Computed values

Within LDA, Na6O2BrCl in Fm-3m (remark: doubtful: it includes the strain energy of another functional's geometry) is found to have an energy of mixing from Na3OCl and Na3OBr in the Pm-3m structure of 1.059 meV/atom.